## 2×1-reconstructed clean Si(001), reaction GeH4(g) → GeH3* + H* (dissociative adsorption) at the two atoms of one dimer (bare Si and bare Si), slab model with a 2.36 nm² lateral cell
transition-state theory on r²SCAN+rVV10 results
remark: this method missed its lab check on barriers
log10 of the surface reaction rate constant in s⁻¹, starting from the adsorbed state, at 800 °C: 10.7
log10 of the surface reaction rate constant in s⁻¹, starting from the adsorbed state, at 1000 °C: 10.9